Compound, Symmetry, Theory, Result
rhombohedral CsSbO3, "R-3, no. 148", r²SCAN+rVV10, cell volume per atom 18.5 Å3/atom
tetragonal Cs2AuI5, "I4mm, no. 107", r²SCAN+rVV10, me* 0.67 m_0